Computed values

crystalline NiCl2 (R-3m), etch reaction NiCl2(s) + CH3COOH(g) → NiCl(CH3COO)(g) + HCl(g) by ωB97M-V//r2SCAN+rVV10 (remark: only r2SCAN+rVV10 has a lab check's verdict) => overall reaction energy per atom removed 2.73 eV
reaction Ti(N(CH3)2)3Cp(g) + 1/2 [AlI3]2(g) + 7/2 H2(g) → TiAl(s) + CpH(g) + 3 HN(CH3)2(g) + 3 HI(g) by CCSD(T) with measured sublimation enthalpies and rev-vdW-DF2's formation energy of the solid => reaction enthalpy at 298 K 5.07 eV
NH2/NH-terminated amorphous Si3N4 (4.3 NH2/nm², 4.3 NH/nm²), reaction [C4H8O]* + Mo(CO)6 → [C4H8O]Mo(CO)5* + CO at a full inhibitor layer of butanal (bound by butanal → C4H8O*; 0.9 per nm²), 1.16 nm² surface unit cell by optB88-vdW//r2SCAN+rVV10 (remark: not checked against measurements; its edge-sharing tetrahedra may be unusually reactive; one patch of a glass that a learned potential made; the slab has a lower form) => reaction energy (from the separated reactants to the adsorbed products) 1.11 eV
Li–Ta pair (neutral atoms, isolated), lowest electronic state found, classical scattering, repulsive part of the potential, vs. center-of-mass energy by scalar-relativistic r2SCAN (remark: not checked against measurements) => momentum-transfer cross section (at 100 eV) 2.10 Å², momentum-transfer cross section (at 300 eV) 1.13 Å², momentum-transfer cross section (at 1000 eV) 0.511 Å², momentum-transfer cross section (at 3000 eV) 0.216 Å²
elementary step CH2CH* + * → CH2* + CH* on Ru(10-15) by rev-vdW-DF2 => C-C distance in the transition state (breaking bond) 2.05 Å, magnitude of the transition state's imaginary frequency (rigid slab) 374 cm-1, net Bader charge on the adsorbate in the transition state -0.61 e, zero-point correction to the forward barrier 0.02 eV
N–Cu pair (neutral atoms, isolated), lowest state identified, atoms colliding head-on, vs. initial relative kinetic energy by scalar-relativistic r2SCAN (remark: not checked against measurements) => distance of closest approach (at 1000 eV) 0.3699 Å, distance of closest approach (at 3000 eV) 0.2289 Å
hydroxylated α-Al2O3(1-102), with 4.1 terminal OH and 4.1 bridging OH per nm², etch step *Al + *OH + HBr(g) → *Al-Br + H2O(g) (HBr turning OH into H2O), surface unit cell of 1.22 nm² by HSE06-D3(BJ)//r2SCAN+rVV10 (remark: not checked against measurements; a better way to the gas may need less; no saddle was found) => overall barrier (largest rise from any state to a later one, desorption included) 1.52 eV
the intermediate in the aqueous cleavage of the Si-Cl bond of Si(SiH3)3-Cl (a cluster model of silicon after a halogen's etch) by HF, 3 further explicit waters, etchant at 1 mol/L, associative path; at this point: adduct by B3LYP-D4/C-PCM => Si-Cl distance (bond to the leaving group) 2.634 Å, Si-F distance (new bond) 1.767 Å, angle between the new bond and the bond to the leaving group 180 degrees
gaseous Mn(allyl)⁺, sextet, cation of: (allyl)manganese by ωB97X-D3(BJ) => zero-point energy 1.882 eV
gas-phase dissociative ionization e⁻ + RhCp(PF3) → RhCp + PF3⁺ + 2 e⁻ by ωB97M-V//ωB97X-D3(BJ) (remark: not checked against measurements; a ground state's spin is unsure) => thermochemical threshold energy at 0 K 13.15 eV
*AlClI3 → *AlI3 + *Cl on the Al/Ir-terminated IrAl(110) facet by harmonic transition-state theory on rev-vdW-DF2 (remark: this method missed its lab check on barriers; the path may rise further; the barrier may be far too high, as the path may not begin at the reactant's lowest pose; only an estimate, as no saddle converged) => log10 of the backward rate constant in s⁻¹ (300 °C, per site at unit coverages) 1.8
InGaZnO4 in the amorphous phase, O atom (neighbours Zn at 1.96 Å (which has 5 O), Zn at 2.01 Å (4 O), In at 2.11 Å (5 O), Ga at 2.18 Å (5 O); 3.49 Å from the defect) at an O vacancy holding one H (charge 0; as H on metal; the missing O was bonded to 2 In, 1 Ga and 1 Zn; nearest metals Ga at 2.1 Å, In at 2.2 Å, Zn at 2.3 Å, In at 2.3 Å and Zn at 3.3 Å) by LAK on r2SCAN geometries (remark: a learned potential made the glass; the structure isn't a minimum in HSE06; it may ionize in a larger cell; this form is never the stable one in HSE06) => net s spin on the atom (in its PAW sphere) 0.009 electrons, net p spin on the atom (in its PAW sphere) 0.064 electrons
hydroxylated monoclinic ZrO2(-111), with 4.5 bridging OH per nm², reaction [C6H6N]* + Hf(NMe2)4 → NMe2* + [C6H6N]Hf(NMe2)3* (Hf(NMe2)4 = tetrakis(dimethylamido)hafnium) at a full inhibitor layer of aniline (bound by aniline + OH* → C6H6N* + H2O; 2.3 per nm²), 1.33 nm² cell, gas at 10 Pa by transition-state theory on ωB97M-V//r2SCAN+rVV10 (remark: not checked against measurements; from a constrained structure, not a true saddle; in the adsorbed product the ligand only bridges to the surface; the product can fall back, so it assumes a further step that takes 1 s; the top may be a constrained point on the way into the layer; with estimated vibrations) => log10 of the net rate per site in s⁻¹, ignoring competing reactions (150 °C) -9.8, log10 of the net rate per site in s⁻¹, ignoring competing reactions (250 °C) -12.0, log10 of the net rate per site in s⁻¹, ignoring competing reactions (350 °C) -13.5
3C-SiC (F-43m), interstitial Au by r2SCAN with HSE06 band edges (remark: a lower state may be missing) => highest stable charge 1 e, lowest stable charge 0.00 e
amorphous phase of In-Ga-Zn-O with 5:1:6 cation stoichiometry, In atom (bonded to 4 O; 2.84 Å from the defect) at interstitial H (charge +1; as a hydroxyl; nearest metals Zn at 2.5 Å, Zn at 2.6 Å, In at 2.6 Å, In at 2.6 Å and In at 2.8 Å) by HSE06 on r2SCAN geometries (remark: such values missed their lab check, which had only other elements; a learned potential made the glass; the sign means little, as η is near 1) => quadrupole coupling C_Q of ¹¹⁵In -197 MHz
the gas-phase dissociative ionization e⁻ + MoO2Cl(NEtMe) → MoO2Cl⁺ + NEtMe + 2 e⁻ by ωB97M-V//ωB97X-D3(BJ) (remark: not checked against measurements) => thermochemical threshold energy at 0 K 12.97 eV
the reaction Al(acac)(CH3)2* → Al(CH3)2* + acac* on Rh(111), acac: acetylacetonate by r2SCAN+rVV10//rev-vdW-DF2 (remark: the same calculation in rev-vdW-DF2 missed its lab check; a bond is so stretched that an adsorbate may be little more than its pieces; the slab's lower magnetic state isn't used) => activation barrier from the adsorbed reactant 1.21 eV
bare W(110), tetrakis(tert-butoxo)hafnium adsorbed on a full inhibitor layer of bis(dimethylamino)dimethylsilane (bound by SiMe2(NMe2)2 → SiC4H12N* + C2H6N*; 1.3 per nm²), less one molecule per cell,, 1.48 nm² cell by r2SCAN+rVV10 (remark: not checked against measurements; crowded by its periodic images) => molecular adsorption energy (negative if bound) -1.16 eV
the reactant complex of the gas-phase reaction RuCp2 + Si(OH)3(Si(OH)3) → Ru(Si(OH)3)Cp + Si(OH)3(cyclo[CHCHCHCHCH]), singlet; second reactant: a molecular model of an oxygen vacancy, which is an Si-Si bond; surface modeled: silica by PBE0-D3(BJ)//ωB97X-D3(BJ) (remark: not checked against measurements) => enthalpy at 298 K relative to the separated reactants -41.5 kJ/mol
amorphous phase of In-Ga-Zn-O with 2:1:2 cation stoichiometry, In atom (bonded to 6 O; to 5 O without the defect; 2.75 Å from the defect) at interstitial H (charge -1; as a hydroxyl; nearest metals Zn at 2.3 Å, Zn at 2.4 Å, In at 2.5 Å, In at 2.7 Å and In at 3.3 Å) by DFT (r2SCAN) (remark: not checked against measurements; a learned potential made the glass; metals trap two of the electrons, and in HSE06 such forms are almost never as stable as charge +1; includes a lasting rearrangement of the glass; without the cell's charged background, about 0.2 eV higher per unit of positive charge; with the core hole its sign may differ) => initial-state In 1s binding-energy shift (relative to its element's mean in the defect-free film) 0.10 eV, initial-state In 1s binding-energy shift (relative to the same atom without the defect) -0.25 eV
gaseous IrF2, name: iridium difluoride by ωB97M-V without VV10//ωB97X-D3(BJ) => dipole moment 0.00 D
aqueous conversion of [Fe(C6H4O2)(H2O)4]⁺ (octahedral, sextet, ligand bound by 2 phenolic O) to [Fe(C6H4O2)(H2O)3]⁺ (trigonal bipyramidal, sextet, ligand bound by 2 phenolic O), balanced by liquid water; ligand, in any protonation state: catecholate by PBE0-D3(BJ)/SMD//B3LYP-D4 with no outer waters (remark: not checked against measurements; a ligand is largely a radical, so the oxidation state is only formal) => standard Gibbs energy change at 25 °C 14.6 kJ/mol
gas-phase ion-pair formation e⁻ + AlEt3 → AlEt2⁺ + C2H5⁻ + e⁻ by PBE0-D3(BJ)//ωB97X-D3(BJ) (remark: not checked against measurements) => thermochemical threshold energy at 0 K 9.55 eV
Al_6/θ-TaN(0001)-Ta (clean surface, Ta-terminated), minimum-energy surface-parallel geometry by DFT (PBEsol) => shortest Al-Al distance within the cluster 2.67 Å, shortest distance to a surface Ta atom 2.71 Å, net Bader charge on the cluster 0.16 e, net Hirshfeld spin moment on the cluster 0.0 μB, adhesion energy against the free cluster frozen in this shape (positive if bound) 16.75 eV
reaction [Pb(NH3)(H2O)5]²⁺ + NH3 ⇌ [Pb(NH3)2(H2O)2]²⁺ + 3 H2O in aqueous solution by ωB97M-V/C-PCM//B3LYP-D4 with no outer waters (remark: the same calculation in ωB97M-V/SMD missed its lab check) => log10 of the binding constant at 25 °C 2.0
the gas-phase reaction CH3CH2OH + SiH(NH2)3 → H2 + Si(NH2)3(OCH2CH3), second reactant: a molecular model of a hydride on nitride; surface modeled: silicon nitride by PW6B95-D3(BJ)//ωB97X-D3(BJ) (remark: not checked against measurements) => reaction enthalpy at 298 K -109.9 kJ/mol
AlN(0001) with 0.75 ML NH2 + 0.25 ML NH3 on the surface Al atoms, reaction N-H* + Mo(NtBu)2(NMe2)2 → N-Mo(NtBu)2(NMe2)* + HNMe2 (Mo(NtBu)2(NMe2)2 = bis(tert-butylimido)bis(dimethylamido)molybdenum), 1.00 nm² periodic slab, gas held at 10 Pa by transition-state theory on rev-vdW-DF2//r2SCAN+rVV10 (remark: this method missed its lab check on sticking probabilities; a lower path may exist; the polar slab has an unscreened field) => log10 of the reaction probability per collision (250 °C) -15.3
the reaction SiCl2I2* → SiClI2* + Cl* on Si-terminated tetragonal MoSi2(112) by RPBE//rev-vdW-DF2 (remark: an adsorbate has partly split; the path may rise further; the barrier may be far too high, as the path may not begin at the reactant's lowest pose; only an estimate, as no saddle converged; the reactant is unbound in this method, so this means little) => activation barrier from the adsorbed reactant 0.25 eV
gas-phase dissociation Nb(OEt) → Nb + OEt by PBE0-D3(BJ)//ωB97X-D3(BJ) (remark: not checked against measurements; a structure keeps a stray imaginary mode) => bond dissociation energy at 0 K 4.01 eV
interstitially dissolved C at the 61.9° Σ17 asymmetric boundary between (1 -5 5) and (-7 -1 1) grain faces in bcc Mo, MLFF-screened site, rank 41 out of 64 counting from the most stable, areal solute concentration 0.71 atoms/nm² by DFT (r2SCAN) (remark: may depend on the cell's size) => shortest C-Mo distance 2.00 Å, Bader charge of the C solute -1.57 e, Voronoi volume of the C solute 9.4 Å³
interstitial H near the interface of amorphous Al2O3 on β-Ga2O3(-201), 1.2 Å inside a-Al2O3 from interface 2, coordinated by 1 O (q = +1) or 1 Ga (q = -1) by TASK (remark: one site in one model; a metastable level in HSE06; the same calculation in HSE06 missed its lab check) => transition level above valence band of β-Ga2O3 (0/-1) 1.36 eV
gas-phase dissociation Zn(allyl)Me → ZnMe + allyl by r2SCAN-D4//ωB97X-D3(BJ) (remark: not checked against measurements) => bond dissociation energy at 0 K 2.20 eV